Experiment gives Cu (Fm-3m) a work function of 4.65 eV (clean metal electrode).
Q: What does LDA on rescaled PBEsol geometries give for the (430) surface plane of cubic Cu in Fm-3m (stepped surface with (110) terraces, unreconstructed) (remark: not checked against measurements)?
A: The work function is 4.73 eV.

Q: What does DFT (PBEsol) give for the (7 7 -1) face of cubic Ag in Fm-3m (stepped surface with (110) terraces, unreconstructed) (remark: not checked against measurements)?
A: The work function is 4.28 eV.